Relaxed structures from a DFT study of SiH2I2 adsorbed on Si-terminated PtSi(011) (axes b < a < c) precovered with 6.3 I per nm²

They can include metastable forms and reference structures, such as a clean host or a free molecule. Learned potentials proposed many of the starting structures, and made any amorphous part.

A slab (H2I12Pt48Si49), relaxed in rev-vdW-DF2 with the first 48 atoms held:
111
Lattice="13.2958 0 0 -5.9615 11.8844 0 0 0 27.5" pbc="T T F"
Si 6.135 1.099 6
Si 12.101 1.52 6
Si 1.321 4.07 6
Si 7.286 4.491 6
Si -3.494 7.041 6
Si 2.472 7.462 6
Si 4.988 10.012 6
Si -2.342 10.433 6
Pt 3.877 0.831 6.859
Pt 8.06 2.352 6.859
Pt -0.938 3.802 6.859
Pt 3.245 5.323 6.859
Pt 7.544 6.773 6.859
Pt -1.569 8.294 6.859
Pt 2.729 9.744 6.859
Pt 6.912 11.265 6.859
Pt 10.164 0.376 7.21
Pt 1.167 1.826 7.21
Pt 5.35 3.347 7.21
Pt 9.648 4.797 7.21
Pt 0.535 6.318 7.21
Pt 4.834 7.768 7.21
Pt -4.279 9.289 7.21
Pt 0.019 10.739 7.21
Si 7.906 0.108 8.069
Si 10.422 2.658 8.069
Si 3.091 3.079 8.069
Si 5.607 5.629 8.069
Si -1.723 6.051 8.069
Si 0.793 8.601 8.069
Si 6.758 9.022 8.069
Si -4.021 11.572 8.069
Si 4.608 0.151 9.099
Si 7.124 2.701 9.099
Si -0.206 3.122 9.099
Si 2.31 5.672 9.099
Si 8.275 6.093 9.099
Si -2.505 8.643 9.099
Si 3.461 9.065 9.099
Si 5.977 11.615 9.099
Pt 0.567 0.984 9.958
Pt 4.866 2.433 9.958
Pt 9.049 3.955 9.958
Pt 0.051 5.405 9.958
Pt 4.234 6.926 9.958
Pt 8.533 8.376 9.958
Pt -0.58 9.897 9.958
Pt 3.719 11.347 9.958
Pt 6.943 0.464 10.287
Pt 11.156 1.962 10.283
Pt 2.135 3.433 10.296
Pt 6.367 4.925 10.277
Pt -2.689 6.417 10.271
Pt 1.551 7.903 10.252
Pt 5.822 9.396 10.284
Pt -3.277 10.878 10.281
Si 2.847 1.286 11.121
Si 8.916 1.656 11.124
Si -1.967 4.276 11.082
Si 4.131 4.614 11.095
Si 6.533 7.237 11.085
Si -0.692 7.591 11.076
Si 1.709 10.207 11.11
Si 7.804 10.566 11.165
Si -0.47 1.22 12.214
Si -1.577 10.12 12.246
Si 4.426 10.561 12.245
Si 5.542 1.655 12.254
Si 8.034 4.213 12.305
Si 0.717 4.605 12.264
Si 3.24 7.181 12.263
Si 9.204 7.559 12.28
Pt 0.911 6.925 13.015
Pt 5.231 8.371 13.043
Pt -3.932 9.822 13.013
Pt 10.51 0.971 13.091
Pt 1.493 2.394 13.107
Pt 5.681 3.947 13.089
Pt 10.041 5.381 13.065
Pt 0.418 11.282 13.061
Pt 3.647 0.479 13.181
Pt 7.851 1.939 13.244
Pt -1.233 3.409 13.164
Pt 3.004 4.891 13.161
Pt 7.239 6.383 13.187
Pt -1.766 7.834 13.181
Pt 2.473 9.359 13.199
Pt 6.707 10.879 13.281
Si 3.734 2.761 14.141
Si -0.963 5.696 14.107
Si 4.945 6.144 14.101
Si 7.461 8.702 14.129
Si 0.194 9.043 14.108
Si 9.815 3.171 14.151
Si 2.857 11.549 14.256
Si 0.787 0.551 14.515
I -3.127 11.137 15.595
I 6.878 0.979 15.72
I 3.91 10.631 16.347
I -0.13 5.25 16.389
I 4.134 6.628 16.392
I 7.967 8.036 16.468
I -0.314 1.24 16.64
I 3.722 2.765 16.645
I 9.521 3.651 16.561
I -0.163 9.175 16.574
H 6.546 4.428 17.427
Si 6.395 4.366 18.9
H 5.051 4.792 19.369
I 6.764 2.049 19.646
I 8.074 5.86 19.905

A slab (H2I12Pt48Si49), relaxed in rev-vdW-DF2 with the first 48 atoms held:
111
Lattice="13.2958 0 0 -5.9615 11.8844 0 0 0 27.5" pbc="T T F"
Si 6.135 1.099 6
Si 12.101 1.52 6
Si 1.321 4.07 6
Si 7.286 4.491 6
Si -3.494 7.041 6
Si 2.472 7.462 6
Si 4.988 10.012 6
Si -2.342 10.433 6
Pt 3.877 0.831 6.859
Pt 8.06 2.352 6.859
Pt -0.938 3.802 6.859
Pt 3.245 5.323 6.859
Pt 7.544 6.773 6.859
Pt -1.569 8.294 6.859
Pt 2.729 9.744 6.859
Pt 6.912 11.265 6.859
Pt 10.164 0.376 7.21
Pt 1.167 1.826 7.21
Pt 5.35 3.347 7.21
Pt 9.648 4.797 7.21
Pt 0.535 6.318 7.21
Pt 4.834 7.768 7.21
Pt -4.279 9.289 7.21
Pt 0.019 10.739 7.21
Si 7.906 0.108 8.069
Si 10.422 2.658 8.069
Si 3.091 3.079 8.069
Si 5.607 5.629 8.069
Si -1.723 6.051 8.069
Si 0.793 8.601 8.069
Si 6.758 9.022 8.069
Si -4.021 11.572 8.069
Si 4.608 0.151 9.099
Si 7.124 2.701 9.099
Si -0.206 3.122 9.099
Si 2.31 5.672 9.099
Si 8.275 6.093 9.099
Si -2.505 8.643 9.099
Si 3.461 9.065 9.099
Si 5.977 11.615 9.099
Pt 0.567 0.984 9.958
Pt 4.866 2.433 9.958
Pt 9.049 3.955 9.958
Pt 0.051 5.405 9.958
Pt 4.234 6.926 9.958
Pt 8.533 8.376 9.958
Pt -0.58 9.897 9.958
Pt 3.719 11.347 9.958
Pt 6.953 0.46 10.284
Pt 11.168 1.96 10.29
Pt 2.143 3.455 10.27
Pt 6.358 4.933 10.286
Pt -2.694 6.414 10.275
Pt 1.543 7.926 10.282
Pt 5.805 9.365 10.309
Pt -3.264 10.873 10.272
Si 2.857 1.3 11.079
Si 8.933 1.635 11.115
Si -1.962 4.273 11.09
Si 4.126 4.63 11.15
Si 6.524 7.225 11.125
Si -0.705 7.6 11.086
Si 7.798 10.555 11.092
Si 1.708 10.222 11.162
Si 5.513 1.619 12.236
Si 8.048 4.198 12.249
Si 3.212 7.196 12.229
Si 4.395 10.522 12.225
Si -0.446 1.219 12.265
Si 0.733 4.628 12.264
Si 9.222 7.578 12.292
Si -1.62 10.129 12.285
Pt 1.541 2.436 13.026
Pt 5.663 3.879 12.999
Pt 0.895 6.94 13.042
Pt 0.341 11.277 13.01
Pt 10.529 0.925 13.114
Pt 10.046 5.354 13.072
Pt -3.943 9.893 13.064
Pt 3.551 0.45 13.182
Pt 7.864 1.957 13.184
Pt -1.214 3.392 13.16
Pt 7.296 6.412 13.197
Pt -1.781 7.841 13.188
Pt 5.178 8.319 13.151
Pt 6.688 10.822 13.175
Pt 3.016 4.945 13.256
Pt 2.476 9.392 13.289
Si 1.284 0.205 14.109
Si 3.753 2.769 14.121
Si 9.833 3.108 14.129
Si -0.965 5.684 14.096
Si 7.467 8.689 14.145
Si 0.188 9.081 14.133
Si 4.49 6.434 14.499
Si 3.2 11.379 14.506
I 7.079 0.722 15.607
I 6.554 5.202 15.633
I 0.554 0.736 16.405
I -0.155 5.088 16.352
I -0.643 9.228 16.474
I 4.011 2.511 16.595
I 9.664 3.33 16.616
I 3.322 7.057 16.614
I 8.065 8.634 16.554
I 4.38 10.847 16.634
H -2.701 6.544 17.53
Si -3.231 6.479 18.913
H 8.628 6.101 18.979
I -2.975 8.708 19.927
I -1.948 4.792 20.161

A slab (H2I12Pt48Si49), relaxed in rev-vdW-DF2 with the first 48 atoms held:
111
Lattice="13.2958 0 0 -5.9615 11.8844 0 0 0 27.5" pbc="T T F"
Si 6.135 1.099 6
Si 12.101 1.52 6
Si 1.321 4.07 6
Si 7.286 4.491 6
Si -3.494 7.041 6
Si 2.472 7.462 6
Si 4.988 10.012 6
Si -2.342 10.433 6
Pt 3.877 0.831 6.859
Pt 8.06 2.352 6.859
Pt -0.938 3.802 6.859
Pt 3.245 5.323 6.859
Pt 7.544 6.773 6.859
Pt -1.569 8.294 6.859
Pt 2.729 9.744 6.859
Pt 6.912 11.265 6.859
Pt 10.164 0.376 7.21
Pt 1.167 1.826 7.21
Pt 5.35 3.347 7.21
Pt 9.648 4.797 7.21
Pt 0.535 6.318 7.21
Pt 4.834 7.768 7.21
Pt -4.279 9.289 7.21
Pt 0.019 10.739 7.21
Si 7.906 0.108 8.069
Si 10.422 2.658 8.069
Si 3.091 3.079 8.069
Si 5.607 5.629 8.069
Si -1.723 6.051 8.069
Si 0.793 8.601 8.069
Si 6.758 9.022 8.069
Si -4.021 11.572 8.069
Si 4.608 0.151 9.099
Si 7.124 2.701 9.099
Si -0.206 3.122 9.099
Si 2.31 5.672 9.099
Si 8.275 6.093 9.099
Si -2.505 8.643 9.099
Si 3.461 9.065 9.099
Si 5.977 11.615 9.099
Pt 0.567 0.984 9.958
Pt 4.866 2.433 9.958
Pt 9.049 3.955 9.958
Pt 0.051 5.405 9.958
Pt 4.234 6.926 9.958
Pt 8.533 8.376 9.958
Pt -0.58 9.897 9.958
Pt 3.719 11.347 9.958
Pt 6.947 0.468 10.287
Pt 11.155 1.96 10.312
Pt 2.133 3.433 10.291
Pt 6.368 4.924 10.274
Pt -2.686 6.415 10.273
Pt 1.553 7.922 10.269
Pt 5.817 9.389 10.281
Pt -3.279 10.878 10.285
Si 2.845 1.29 11.117
Si 8.921 1.643 11.127
Si -1.971 4.275 11.094
Si 4.125 4.619 11.091
Si 6.536 7.234 11.082
Si -0.693 7.595 11.081
Si 1.714 10.222 11.149
Si 7.797 10.566 11.157
Si -0.477 1.224 12.226
Si -1.598 10.109 12.237
Si 4.414 10.558 12.228
Si 5.532 1.647 12.25
Si 8.03 4.213 12.291
Si 0.716 4.599 12.264
Si 3.235 7.18 12.264
Si 9.209 7.552 12.286
Pt 0.916 6.923 13.02
Pt 5.223 8.365 13.04
Pt -3.943 9.822 13.013
Pt 0.354 11.257 13
Pt 1.496 2.397 13.116
Pt 5.672 3.951 13.068
Pt 10.037 5.373 13.069
Pt 3.61 0.477 13.187
Pt 10.496 0.931 13.164
Pt 7.849 1.974 13.197
Pt -1.24 3.402 13.176
Pt 3.006 4.889 13.164
Pt 7.234 6.382 13.184
Pt -1.761 7.833 13.189
Pt 2.495 9.366 13.252
Pt 6.705 10.883 13.277
Si 3.762 2.753 14.133
Si -0.961 5.693 14.103
Si 4.944 6.137 14.101
Si 7.452 8.7 14.118
Si 0.223 9.049 14.119
Si 9.802 3.152 14.162
Si 0.845 0.517 14.494
Si 3.177 11.339 14.508
I 7.118 0.745 15.625
I -3.079 11.083 15.613
I -0.111 5.223 16.371
I 4.089 6.556 16.38
I 9.384 3.725 16.544
I 7.85 8.088 16.492
I -0.167 1.311 16.631
I 4.102 2.68 16.607
I -0.052 9.146 16.608
I 4.248 10.561 16.619
H -2.489 6.882 17.556
Si -2.657 7.374 18.943
H -2.958 8.828 19.016
I 8.758 6.152 19.956
I -0.568 6.969 20.175

A slab (H2I12Pt48Si49), relaxed in rev-vdW-DF2 with the first 48 atoms held:
111
Lattice="13.2958 0 0 -5.9615 11.8844 0 0 0 27.5" pbc="T T F"
Si 6.135 1.099 6
Si 12.101 1.52 6
Si 1.321 4.07 6
Si 7.286 4.491 6
Si -3.494 7.041 6
Si 2.472 7.462 6
Si 4.988 10.012 6
Si -2.342 10.433 6
Pt 3.877 0.831 6.859
Pt 8.06 2.352 6.859
Pt -0.938 3.802 6.859
Pt 3.245 5.323 6.859
Pt 7.544 6.773 6.859
Pt -1.569 8.294 6.859
Pt 2.729 9.744 6.859
Pt 6.912 11.265 6.859
Pt 10.164 0.376 7.21
Pt 1.167 1.826 7.21
Pt 5.35 3.347 7.21
Pt 9.648 4.797 7.21
Pt 0.535 6.318 7.21
Pt 4.834 7.768 7.21
Pt -4.279 9.289 7.21
Pt 0.019 10.739 7.21
Si 7.906 0.108 8.069
Si 10.422 2.658 8.069
Si 3.091 3.079 8.069
Si 5.607 5.629 8.069
Si -1.723 6.051 8.069
Si 0.793 8.601 8.069
Si 6.758 9.022 8.069
Si -4.021 11.572 8.069
Si 4.608 0.151 9.099
Si 7.124 2.701 9.099
Si -0.206 3.122 9.099
Si 2.31 5.672 9.099
Si 8.275 6.093 9.099
Si -2.505 8.643 9.099
Si 3.461 9.065 9.099
Si 5.977 11.615 9.099
Pt 0.567 0.984 9.958
Pt 4.866 2.433 9.958
Pt 9.049 3.955 9.958
Pt 0.051 5.405 9.958
Pt 4.234 6.926 9.958
Pt 8.533 8.376 9.958
Pt -0.58 9.897 9.958
Pt 3.719 11.347 9.958
Pt 6.936 0.474 10.282
Pt 11.167 1.955 10.257
Pt 2.153 3.449 10.343
Pt 6.354 4.933 10.298
Pt -2.692 6.416 10.282
Pt 1.537 7.896 10.259
Pt 5.822 9.39 10.347
Pt -3.276 10.876 10.296
Si 2.858 1.288 11.125
Si 8.928 1.651 11.081
Si -1.958 4.27 11.073
Si 6.524 7.229 11.128
Si -0.7 7.592 11.083
Si 1.708 10.212 11.071
Si 4.145 4.616 11.18
Si 7.811 10.56 11.183
Si -0.469 1.222 12.2
Si 3.2 7.17 12.201
Si 5.538 1.622 12.261
Si 8.016 4.194 12.252
Si 0.712 4.603 12.281
Si 9.204 7.563 12.263
Si -1.61 10.14 12.251
Si 4.388 10.539 12.28
Pt 10.499 0.973 13.027
Pt 0.865 6.914 13.042
Pt 1.476 2.392 13.146
Pt 5.648 3.855 13.063
Pt 10.017 5.357 13.065
Pt -3.975 9.797 13.056
Pt 0.391 11.303 13.069
Pt 3.634 0.514 13.209
Pt 7.836 1.897 13.179
Pt -1.247 3.408 13.163
Pt 7.302 6.451 13.209
Pt -1.794 7.842 13.18
Pt 5.151 8.331 13.161
Pt 2.421 9.347 13.157
Pt 2.99 4.945 13.262
Pt 6.665 10.881 13.273
Si 9.775 3.132 14.103
Si -1.013 5.696 14.116
Si 0.143 9.081 14.103
Si 2.67 11.633 14.103
Si 3.698 2.801 14.19
Si 7.383 8.738 14.206
Si 0.706 0.569 14.53
Si 4.368 6.508 14.533
I 6.426 5.224 15.571
I -3.184 11.19 15.578
I 3.364 11.153 16.414
I 9.291 3.312 16.539
I -0.439 5.288 16.476
I -0.274 9.309 16.554
I -0.392 1.25 16.654
I 3.805 2.785 16.69
I 3.26 7.16 16.66
I 7.615 8.626 16.694
H 6.665 0.796 17.41
Si 6.222 0.801 18.826
H 4.782 0.478 18.995
I 6.631 3.042 19.765
I 1.544 10.991 20.069

A slab (I10Pt48Si48), relaxed in rev-vdW-DF2 with the first 48 atoms held:
106
Lattice="13.2958 0 0 -5.9615 11.8844 0 0 0 27.5" pbc="T T F"
Si 6.135 1.099 6
Si 12.101 1.52 6
Si 1.321 4.07 6
Si 7.286 4.491 6
Si -3.494 7.041 6
Si 2.472 7.462 6
Si 4.988 10.012 6
Si -2.342 10.433 6
Pt 3.877 0.831 6.859
Pt 8.06 2.352 6.859
Pt -0.938 3.802 6.859
Pt 3.245 5.323 6.859
Pt 7.544 6.773 6.859
Pt -1.569 8.294 6.859
Pt 2.729 9.744 6.859
Pt 6.912 11.265 6.859
Pt 10.164 0.376 7.21
Pt 1.167 1.826 7.21
Pt 5.35 3.347 7.21
Pt 9.648 4.797 7.21
Pt 0.535 6.318 7.21
Pt 4.834 7.768 7.21
Pt -4.279 9.289 7.21
Pt 0.019 10.739 7.21
Si 7.906 0.108 8.069
Si 10.422 2.658 8.069
Si 3.091 3.079 8.069
Si 5.607 5.629 8.069
Si -1.723 6.051 8.069
Si 0.793 8.601 8.069
Si 6.758 9.022 8.069
Si -4.021 11.572 8.069
Si 4.608 0.151 9.099
Si 7.124 2.701 9.099
Si -0.206 3.122 9.099
Si 2.31 5.672 9.099
Si 8.275 6.093 9.099
Si -2.505 8.643 9.099
Si 3.461 9.065 9.099
Si 5.977 11.615 9.099
Pt 0.567 0.984 9.958
Pt 4.866 2.433 9.958
Pt 9.049 3.955 9.958
Pt 0.051 5.405 9.958
Pt 4.234 6.926 9.958
Pt 8.533 8.376 9.958
Pt -0.58 9.897 9.958
Pt 3.719 11.347 9.958
Pt 6.946 0.467 10.287
Pt 11.156 1.96 10.314
Pt 2.132 3.435 10.293
Pt 6.367 4.924 10.272
Pt -2.687 6.414 10.27
Pt 1.554 7.922 10.273
Pt 5.818 9.39 10.284
Pt -3.28 10.878 10.284
Si 2.844 1.291 11.115
Si 8.921 1.642 11.125
Si -1.97 4.274 11.094
Si 4.125 4.62 11.091
Si 6.535 7.234 11.083
Si -0.692 7.594 11.078
Si 1.715 10.222 11.152
Si 7.796 10.568 11.162
Si -0.475 1.221 12.227
Si 5.532 1.646 12.247
Si -1.599 10.11 12.235
Si 4.416 10.555 12.229
Si 8.026 4.211 12.288
Si 0.714 4.601 12.268
Si 3.235 7.182 12.267
Si 9.207 7.551 12.282
Pt 0.913 6.92 13.03
Pt 5.225 8.365 13.047
Pt -3.943 9.82 13.007
Pt 0.352 11.254 13
Pt 1.494 2.397 13.119
Pt 5.668 3.952 13.064
Pt 10.035 5.369 13.061
Pt 3.612 0.48 13.182
Pt 10.497 0.929 13.164
Pt 7.848 1.971 13.192
Pt -1.24 3.403 13.181
Pt 3.004 4.891 13.165
Pt 7.235 6.381 13.184
Pt -1.763 7.833 13.18
Pt 2.495 9.365 13.256
Pt 6.708 10.882 13.288
Si 3.76 2.755 14.131
Si -0.972 5.696 14.108
Si 4.946 6.136 14.1
Si 7.46 8.697 14.127
Si 0.22 9.05 14.121
Si 9.797 3.15 14.157
Si 0.823 0.535 14.508
Si 3.185 11.333 14.511
I 7.116 0.73 15.615
I -3.106 11.112 15.604
I -0.202 5.277 16.413
I 4.12 6.564 16.388
I 9.372 3.691 16.544
I 7.973 8.04 16.469
I -0.181 1.355 16.637
I 4.113 2.685 16.604
I -0.134 9.163 16.594
I 4.262 10.565 16.624
